DFT results

## TiTa₃Si₈ in C222
SCAN results
remark: doubtful: it includes the strain energy of another functional's geometry
energy of mixing ΔE_mix (reference states: TiSi₂ and TaSi₂, both in space group Fddd): -8.461 meV/atom